Calculated properties

At the harmonic phonons (r2SCAN, with PBEsol+U's Born charges) level, LiTl2CrF6 [P-3m1] shows a mean force constant of Li by r2SCAN of 31 N/m and a root-mean-square displacement of Li along one axis at 298 K by r2SCAN of 0.174 Å.